| Crystal | Case | Theory | Remark | Result |
|---|---|---|---|---|
| C(CH2CH3)CH2CH2CHCHCH ring adsorbed on Mo(110) | - | detailed balance with unit sticking on r2SCAN+rVV10//rev-vdW-DF2 | the same calculation in rev-vdW-DF2 missed its lab check on binding energies | log10 k_des (s⁻¹) at 200 °C -14.3; log10 k_des (s⁻¹) at 300 °C -8.5; log10 k_des (s⁻¹) at 400 °C -4.4 |
| polar o-phase (Pca21) ZrO2 (100) film with 6 layers of metal ions and vacuum on both sides | polar axis c, 1×2 cell, bare, doped with 1 Al for Zr and 1 interstitial H per 51 Å² cell, dopants in the second cation layer | one-shot HSE06 on r2SCAN+rVV10 orbitals and geometries | not checked against measurements; the doped film is only metastable; the k-mesh can miss a band edge | ionization energy (IE) on the side nearer the dopant atoms 8.05 eV; ionization energy (IE) on the side opposite the dopants 8.35 eV; χ (dopant-side surface) 2.97 eV; χ (surface far from the dopants) 3.28 eV; theoretical energy gap (counting any surface states) 5.07 eV |
| bond scission in SiBr2I* yielding SiBrI* + Br* on Si-terminated HfSi(210) (axes chosen so that b < c < a) | - | rev-vdW-DF2 | not checked against measurements | reaction energy with each species adsorbed separately -0.43 eV |
| the gas-phase dissociative ionization e⁻ + ZnF2 → ZnF + F⁺ + 2 e⁻ | - | PBE0-D3(BJ)//ωB97X-D3(BJ) | not checked against measurements | thermochemical threshold at 0 K 22.39 eV |
| GeH3-H oxidation at the Ge-H bond (oxidant: AcOOH, solvent: water) | concerted oxidation with 3 additional explicit waters, etchant concentration 1 mol L⁻¹ | LC-ωPBE-D3(BJ)/SMD//B3LYP-D4 | this method missed its lab check; B3LYP-D4 and ωB97M-V disagree, so the saddle may be misplaced; ωB97M-V's barriers for Ge and SiGe are far above those from measured etch rates | Gibbs energy of activation at 25 °C taken as the largest increase from the reactants or any preceding minimum 156.6 kJ mol⁻¹; log10(k_Eyring/s⁻¹) per bond at 25 °C with 1 mol/L etchant -14.6 |
| wurtzite Ga0.75Sc0.25N with Gd on 16.7% of the cation sites | stress-free, one quasi-random Ga28Sc12Gd8N48 cell | r²SCAN | not checked against measurements | k_t² 13.0 % |
| dissociation of gaseous PtBr(CO)2 into PtBr(CO) and CO | - | r2SCAN-D4//ωB97X-D3(BJ) | not checked against measurements | bond dissociation energy (BDE) at 0 K 1.48 eV |
| Si(100)-(2×1) surface with every surface dimer terminated by one H per atom | etch step (*Si)2(*SiH)SiH + H2O(g) + H2O(g) → (*Si)(*SiH)SiH(OH) + *SiH + H2O(g) (H2O breaking the Si-Si back bond, with a second H2O as the proton's relay), simulation cell with a 1.18 nm² cross-section parallel to the surface | r2SCAN+rVV10 | - | difference in zero-point energy between the transition state and the adsorbed state (TS minus adsorbed) -0.09 eV; ΔZPE of the transition state relative to the separated reactants 0.04 eV; zero-point energy correction to the co-adsorption energy of the reactant pair before reaction 0.14 eV; difference in zero-point vibrational energy between the separated products and the separated reactants 0.01 eV |